First-principles data

At the HSE06 level, an O atom (bonded to 1 H at 1.01 Å, 1 Zn at 2.02 Å and 2 In at 2.12 to 2.41 Å; bonded to the added H; 6.6 Å into the amorphous In3GaZn2O8 from the other interface) at Sn on In's site with added H (charge +2; 7.1 Å into the amorphous In3GaZn2O8 from the interface) in a stack of amorphous Al₂O₃ film on amorphous In₃GaZn₂O₈ (remark: one small model of the interface) shows an intrinsic-atomic-orbital (IAO) charge of O (ground state) of -0.86 e. According to HSE06, an O atom (bonded to 2 Al at 1.77 to 1.79 Å and 1 In at 2.01 Å; bonded to the added In; 0.7 Å into the amorphous Al2O3 from the interface) at In on Al's site (charge 0; 1.4 Å into the amorphous Al2O3 from the interface) in a stack of amorphous Al2O3 on amorphous InGaZnO4 (remark: one small model of the interface; includes a wider rearrangement of the stack; atoms move off their sites) has an intrinsic-atomic-orbital (IAO) charge of O (ground state) of -0.88 e. At the HSE06 level, an O atom (bonded to 1 Si at 1.62 Å and 1 Al at 1.70 Å with an angle of 139°; bonded to the added Al; at the Si0.75Ge0.25/SiO2 interface at the channel's upper face) at a Si dangling bond (backed by one Ge, one O and one Si) with Al in place of the Si (charge 0; 0.7 Å into the Si0.75Ge0.25 from the Si0.75Ge0.25/SiO2 interface at the channel's upper face) in a stack of HfO₂/SiO₂ gate stack on Si₀.₇₅Ge₀.₂₅(001) biaxially strained to Si (remark: one small model of the interface; the alloy is an ordered stand-in) shows an intrinsic-atomic-orbital (IAO) charge of O (ground state) of -0.92 e. At the HSE06 level, an O atom (bonded to 3 Al at 1.73 to 1.87 Å; 4.8 Å from the defect's centre; 4.2 Å into the amorphous Al2O3 from the interface) at an O vacancy (charge 0; 3.1 Å into the amorphous Al2O3 from the interface) in a stack of amorphous HfO₂ film on amorphous Al₂O₃ (remark: one small model of the interface) shows an intrinsic-atomic-orbital (IAO) charge of O (ground state) of -0.91 e.